With r2SCAN on HSE06 geometries, we obtain for a complex of titanium at the silicon position and sulfur at the carbon position (Ti_Si–S_C) in 4H-silicon carbide [P63mc] (4H polytype, charge +1, spin 1/2, on the quasi-cubic site of C and the quasi-cubic site of Si, about Cs symmetry) (remark: not fully relaxed) a total spin population on the C atoms of 0.13 electrons, a total spin population on the S atoms of 0.04 electrons, a total spin population on the Si atoms of 0.15 electrons and a total spin population on the Ti atoms of 0.68 electrons.